Computed values

Formula & Symmetry & System & Method & Remark & Result \\
\hline
β-Si3N4 & P63/m & P on Si's site next to a vacancy of N, on the N site with 3 Si neighbours at a mean 1.74 Å, net spin 0 μB at charge +2 and 1 μB at charge +1 & r2SCAN meta-GGA & one charge is never the lowest (negative U); one vibration describes it poorly; such values missed their lab check & SHR in charge state +2, from the geometry of charge state +1 33; effective vibrational energy ħΩ of the charge +2 state along the +2/+1 configuration coordinate 46 meV; SHR in charge state +1, from the geometry of charge state +2 28; effective vibrational energy ħΩ of the charge +1 state along the +2/+1 configuration coordinate 33 meV; free-to-bound emission linewidth at 0 K (electron capture in charge state +2) 0.40 eV \\
diamond (carbon) & - & Al–vacancy pair, net spin 0 μB at charge +1 and 1 μB at charge 0 & DD-r2SCAN & - & mass-weighted atomic displacement between the relaxed +1 and 0 charge states 0.53 amu^½ Å; ΔR_max between charge states +1 and 0 0.08 Å \\
TiN/Al0.67Sc0.33N/TiN stack in short circuit ((0001)-oriented wurtzite film, Ti-terminated (111) electrodes) & - & 8 cation planes thick, ordered alloy with zigzag chains of the rarer cation, rock-salt TiN strained to fit the film, single domain, with Al in place of the metal of the electrode's first plane at its top interface, polarized away from the top interface & PBEsol on r2SCAN+rVV10 geometries & not checked against measurements; the electrode is strained by up to 5.6%; an interface reacted & normal component of the electric field within the film (negative if directed against the polarisation) 6.2 MV/cm \\
amorphous oxide of In and Zn in the atomic ratio 5:1 & - & Zn atom (bonded to 5 O; 3.71 Å from the defect) at an O vacancy holding one H (charge -1; as H on metal; the missing O was bonded to 4 In; nearest metals In at 1.9 Å, In at 2.0 Å, In at 2.3 Å, In at 2.9 Å and Zn at 3.7 Å) & HSE06 on r2SCAN geometries & such values missed their lab check; a learned potential made the glass; it may ionize in a larger cell; metals trap two of the electrons, and in HSE06 such forms are almost never as stable as charge +1; the sign means little, as η is near 1 & ⁶⁷Zn NQCC (C_Q) 17.2 MHz \\
clean (1-102) face of Al2O3 in the alpha phase & - & C atom (in C2H3O2; bonded to 3 H and C) of reacted acetic acid (split into C2H3O2 (on Al) and H (on O)), coverage 0.82 per nm² & r2SCAN ΔSCF on r2SCAN+rVV10 geometries & other products may be lower & EB(C 1s) (adsorbate-free surface E_vac = 0, calibrated to one experimental line) 290.85 eV \\
α-cristobalite SiO2(101) with 4.9 single silanols per nm² & - & reaction OH* + EtOH → OEt* + H2O (surface group's replacement), 1.63 nm² cell & transition-state theory on HSE06-D3(BJ)//r2SCAN+rVV10 & not checked against measurements & log10 of the number of barrier crossings per second per free site from the gas at 1 Torr and 100 °C -8.7; log10 of the number of barrier crossings per second per free site from the gas at 1 Torr and 200 °C -6.8; log10 of the number of barrier crossings per second per free site from the gas at 1 Torr and 300 °C -5.6; log10 of the number of barrier crossings per second per free site from the gas at 1 Torr and 400 °C -4.7; base-10 logarithm of the forward reaction rate constant (s⁻¹) from the adsorbed complex at 100 °C -7.1; base-10 logarithm of the forward reaction rate constant (s⁻¹) from the adsorbed complex at 200 °C -3.1 \\
gaseous SbH2(NEt2) & - & name: (diethylamido)dihydridoantimony & binary-encounter-Bethe (BEB) theory on G0W0 levels//ωB97X-D3(BJ) & not checked against measurements & total cross section for ionization by electron impact at 10 eV 0.405 Å²; total cross section for ionization by electron impact at 12 eV 1.25 Å²; total cross section for ionization by electron impact at 15 eV 3.62 Å²; total cross section for ionization by electron impact at 20 eV 8.24 Å²; total cross section for ionization by electron impact at 30 eV 14.7 Å²; total cross section for ionization by electron impact at 50 eV 19.4 Å² \\
hexagonal Ta2AlC & P6_3/mmc, no. 194 & interstitial Ir & r2SCAN meta-GGA & - & Ir site moment, m(Ir) 0 μ_B; trace of the relaxation volume tensor 14.5 Å³; d_min(Ir-Al) 2.28 Å; d_min(Ir-Ta) 2.84 Å \\
monoclinic HfO2 & P21/c & Mg on Hf's site next to Ti on Hf's site, charge -1, spin 1/2, about C1 symmetry, nucleus: O with 3 Hf at 2.03 to 2.16 Å, 2.9 Å from the atom with the most spin & HSE06 hybrid DFT & this charge is never the stable one & Np↑ − Np↓ in the atom's PAW sphere 0.023 electrons \\
bcc tantalum metal & - & Nb–vacancy pair, in the lowest form on its migration path & r2SCAN meta-GGA & a rival form or path lies close; the same calculation in PBEsol missed its lab check & lowest eigenvalue of the elastic dipole tensor (positive for lattice expansion) -10.8 eV; intermediate eigenvalue of the elastic dipole tensor (positive for lattice expansion) -10.0 eV; highest principal component of the elastic dipole tensor, P_max (positive for expansion of the host) -10.0 eV \\
amorphous In-Ga oxide (In:Ga = 1:1) & - & O atom (neighbours Ga at 1.98 Å (which has 5 O), In at 2.03 Å (4 O), In at 2.16 Å (5 O); 2.78 Å from the defect) at an O vacancy (charge +2; the missing O was bonded to 1 In and 2 Ga; nearest metals In at 2.4 Å, Ga at 2.9 Å, In at 3.3 Å, Ga at 3.4 Å and Ga at 3.5 Å) & HSE06 on r2SCAN geometries & such values missed their lab check; a learned potential made the glass; includes a lasting rearrangement of the glass & nuclear quadrupole coupling constant C_Q of ¹⁷O 6.13 MHz; η (EFG) 0.56 \\
Pca2₁ ZrO2 with Ge on 6.25% and Ce on 6.25% of the cation sites & - & stress-free, one quasi-random Zr28Ge2Ce2O64 cell & HSE06 hybrid DFT & not checked against measurements; the polar phase is strongly distorted & average high-frequency dielectric constant ε∞ 4.69 \\
the reaction NH3* + I* → NH2* + HI* on Sc/Si-terminated ScSi(010) (axes c < a < b) & - & - & rev-vdW-DF2 & not checked against measurements & ΔrE for separately adsorbed species 1.66 eV \\
a-InGaZnO (In:Ga:Zn = 1:4:1) & - & In atom (bonded to 5 O; 3.62 Å from the defect) at an O vacancy holding one H (charge +1; as H on metal; the missing O was bonded to 1 In, 1 Ga and 1 Zn; nearest metals Ga at 1.9 Å, In at 2.1 Å, Zn at 2.2 Å, Ga at 3.5 Å and Zn at 3.6 Å) & r2SCAN meta-GGA & not checked against measurements; a learned potential made the glass; without the cell's charged background, about 0.2 eV higher per unit of positive charge; with the core hole its sign may differ & ΔEB(In 1s, initial state) with respect to the pristine-film In average 0.26 eV; initial-state In 1s core-level binding energy shift relative to the same atom in the defect-free structure 0.08 eV \\
TiSi2 & Fddd & randomly placed Re atoms on Ti sites, 2.9 per 100 lattice sites, or 9% of the Ti sites, atoms at rest, averaged over directions & r2SCAN + Kubo-Greenwood on PBEsol geometries & - & ρ_res 42.5 μΩ·cm; specific residual resistivity of the defects ρ0/c 15 μΩ cm per % of sites \\
orthorhombic IrSi (iridium monosilicide) & Pnma, no. 62 & diffusion of interstitial Ar, on the way Ar takes a site of Si and pushes that atom out & RPBE on rescaled r2SCAN geometries & not checked against measurements; the small cell strains the interstitial, raising its energy; the small cell strains the saddle, raising its energy; a lower path may have been missed & activation barrier for 3D migration neglecting zero-point vibrational energy 3.01 eV; 3D diffusion barrier with r2SCAN zero-point correction 3.00 eV \\
bare W(100) & - & one impact of a neutral 25 eV He atom, incident along the normal, on a line that passes 1.81 Å from W at the top and 1.89 Å from W at the top, slab at 0 K & r2SCAN molecular dynamics & the total energy wasn't well conserved; one trajectory, not a mean & max. recoil energy (target W atoms) 1.87 eV \\
Ge(110) with a monolayer of H (one on each outermost Ge atom) & - & etch step (*Ge)(*GeH)2GeF + H2O(g) → (*GeH)2GeF(OH) + *GeH (H2O breaking the Ge-Ge back bond), 1.36 nm² cell & r2SCAN+rVV10 & - & Ge-O distance at the transition state (a bond that the reaction forms) 1.91 Å; Ge-H distance at the transition state (a bond that the reaction forms) 1.84 Å; oxygen–hydrogen separation in the transition state for the bond that breaks 1.20 Å; TS bond distance of the Ge–Ge bond cleaved in the reaction 3.72 Å; lower limit on the imaginary-mode frequency νi at the saddle point 698 cm⁻¹ \\
the reaction CHCNH* → CHCN* + H* on Al/Cu-terminated θ-CuAl2(101) & - & - & harmonic transition-state theory on optB88-vdW//rev-vdW-DF2 & the same calculation in rev-vdW-DF2 missed its lab check on barriers & base-10 logarithm of the forward reaction rate constant in s⁻¹ at 200 °C 3.1; base-10 logarithm of the forward reaction rate constant in s⁻¹ at 300 °C 5.0; base-10 logarithm of the forward reaction rate constant in s⁻¹ at 400 °C 6.4; log₁₀(k_−1/s⁻¹), reverse step, per site with θ = 1 for each reacting adsorbate, T = 300 °C 0.9 \\
near-interface Si dangling bond backed by three O, SiO2 on Si(110) & - & 4.3 Å into the amorphous SiO2 from interface 2, total charge 0, reaction: Si-H + HCl → Si-Cl + H2 & HISS + transition-state theory with a kT/h prefactor & one path at one site in one model; the reactants have a lower arrangement; not checked against measurements & log10(k_forward [s⁻¹]), ZPE included, at 125 °C -1.3; log10(k_forward [s⁻¹]), ZPE included, at 400 °C 4.7 \\
an adatom of B on free-standing monolayer 2H-MoSe2 & - & - & HSE06 hybrid DFT & - & equilibrium charge state at midgap 0.00 e; highest stable charge state 1 e; lowest thermodynamically stable charge state -1 e \\
Cl-terminated Si0.5Ge0.5(100)-(2×1) with one Cl per dimer atom & - & etch step (*GeCl)(*Si)2SiCl + Cl2(g) → (*Si)2SiCl2 + *GeCl2 (Cl2 breaking the Si-Ge dimer bond), at the Si that starts bonded to Cl at 2.05, Si at 2.34, Si at 2.36 and Ge at 2.47 Å, whose 2.47 Å bond breaks, 1.22 nm² cell & r2SCAN+rVV10 & a state is metallic, and so sensitive to the k-mesh; one random arrangement of the alloy & dipole change Δμ per cell along the outward surface normal (TS minus starting surface) -0.15 e Å; transition-state Hirshfeld charge of the reacting germanium atom 0.11 e; transition-state Hirshfeld charge of the reacting silicon atom 0.11 e \\
bare θ-TaN(0001), ending in Ta & - & ordered monolayer of the phosphonic acid C12H27O3P (R-PO(OH)2 → RPO3H* + ½ H2, R = dodecyl) & r2SCAN+rVV10 on rev-vdW-DF2 geometries & not checked against measurements; the uncoated surface has a lower, rebuilt form; a small difference, which magnifies errors; at one density or more, a head's P has sunk onto the metal, so it's no plain phosphonate; at one density or more, a packing with broken molecules is lower, so the layer may not last; at one density or more, a proton has passed between the heads, so the equation gives their average form & grafting energy per additional molecule between grafting densities of 3.84 and 4.48 nm⁻² (negative = favourable) -3.8 eV \\
β-gallia & - & Al atom occupying a Ga lattice site next to a Li atom occupying a Ga lattice site, charge +1, spin 3/2, on the Ga site with 4 O at a mean 1.84 Å and the Ga site with 6 O at a mean 2.00 Å, about C1 symmetry, nucleus: Ga with 4 O at 1.82 to 1.89 Å, 3.64 Å from the atom with the most spin & PBEsol on HSE06 geometries & the ground state is unsure & integrated spin magnetization in the atom's Voronoi volume -0.004 electrons \\
Mn diffusion along the Σ17 (410)[001] symmetric tilt grain boundary in fcc Cu & - & - & r2SCAN meta-GGA & this method missed its lab check; may depend on the cell's width & Q = E_f + Em along [001] (E_f = 0 if no defect must form) 1.30 eV; activation energy difference relative to bulk diffusion, along the easiest direction -0.59 eV; activation enthalpy of s·δ·Dgb relative to volume diffusion, lowest-energy direction -1.17 eV \\
GaN (10-10) surface, no adsorbates & - & etch step *GaCl + Cl2(g) → *GaCl-Cl + Cl (on 1 N), where Cl is shared with Ga (Cl2 splitting its Cl-Cl bond; once the site has reacted with 1 Cl2), 0.99 nm² cell & rev-vdW-DF2//r2SCAN+rVV10 & not checked against measurements; a barrierless path may exist; a higher saddle may lie on the way; a lower path may exist; the saddle covers only a later part of the step & forward activation energy, relative to the initial state (IS) 0.50 eV; saddle-point energy relative to the separated reactants -2.15 eV \\
an O vacancy with 2 N in place of 2 O beside it near the interface of amorphous HfO2 on amorphous SiO2 & - & 0.3 Å into the amorphous HfO2 from interface 1 & HISS & one site in one model; a metastable level in HSE06; involves a charge at which two N have bonded as N2 or its anion; the defect moves or rebonds away from this site; a nearby site is lower; a lower state of another sort isn't counted; includes a wider rearrangement of the stack; an unsure charge correction; the same calculation in HSE06 missed its lab check & (+4/+3) charge transition level above the VBM of amorphous HfO2 5.44 eV \\
a-InGaZnO (In:Ga:Zn = 2:3:1) & - & In atom (bonded to 5 O at 2.05 to 2.41 Å), defect-free, quenched sample 4 & r2SCAN meta-GGA & such values missed their lab check, which had only other elements; a learned potential made the glass; the sign means little, as η is near 1 & ¹¹⁵In quadrupolar coupling constant C_Q -260 MHz; η (EFG) 0.98 \\
gas-phase dissociation SbCl2(OtBu)⁺ → SbCl(OtBu) + Cl⁺ & - & - & ωB97M-V//ωB97X-D3(BJ) & not checked against measurements; the ion is at best metastable & D(0 K) 7.11 eV \\
bixbyite indium sesquioxide & - & C atom occupying an O lattice site next to a Ti atom occupying an In lattice site, charge +2, spin 1/2, on the In site with 6 O at a mean 2.19 Å, about C1 symmetry, nucleus: In with 5 O at 2.13 to 2.22 Å and 1 C at 2.46 Å, 2.46 Å from the atom with the most spin & r2SCAN on HSE06 geometries & the isotropic part lacks core polarization & indium-115 isotropic HFC constant 302 MHz; axial component of the ¹¹⁵In hyperfine tensor, (A∥ − a_iso)/2 26.4 MHz \\
bond scission in SiH3N(CH3)2* to give N(CH3)2* and SiH3* on Si-terminated CoSi2(111) with a pre-existing Co adlayer of 5.4 atoms per nm² & - & 1.12 nm² cell & harmonic transition-state theory on RPBE//rev-vdW-DF2 & an adsorbed state may be short-lived; it may split as it lands; may be too fast, as any rise to the separated fragments isn't counted & base-10 logarithm of the forward reaction rate constant in s⁻¹ at 200 °C 0.7; base-10 logarithm of the forward reaction rate constant in s⁻¹ at 300 °C 3.0; base-10 logarithm of the forward reaction rate constant in s⁻¹ at 400 °C 4.6 \\
hexagonal BN (boron nitride) & P6_3mc, no. 186 & wurtzite structure, in shear on (0001) along [1-100], other stresses relaxed & r2SCAN meta-GGA & past the first instability in r2SCAN & stiffness of the softest long-wavelength acoustic mode at a shear strain of 28% -15.8 GPa \\